{"formula": "Hf2InC MAX phase", "case": "uniaxial [1-100] strain of -1.2%", "xc": "DFT (PBE)", "lattice constant a [Å]": 3.299, "lattice constant c [Å]": 14.93, "density [g/cm³]": 11.34, "mean distance to the nearest neighbour [Å]": 2.483, "shortest distance from Hf to its first shell of neighbours [Å]": 2.260, "longest distance from Hf to its first shell of neighbours [Å]": 2.275, "experiment": "unstrained Hf2InC (MAX phase, P63/mmc): a = 3.3, c = 14.73 Å; unstrained Hf2InC (P63/mmc): density = 11.57 g/cm³ (theoretical density from lattice parameters)"}
{"formula": "Fe2Co3Ni3", "sg": "Pmc21", "xc": "MACE-MPA-0 (machine-learned potential)", "bulk modulus [GPa]": 183}
{"formula": "Ti2Ta2Ru5Ni", "sg": "P4mm", "case": "uniaxial [100] strain of -3.6%", "xc": "DFT (PBEsol)", "net magnetic moment [μB per atom]": 0.06}
{"formula": "HfTaMo2", "sg": "P4/mmm", "xc": "r2SCAN meta-GGA", "calculated band gap [eV]": 0.00}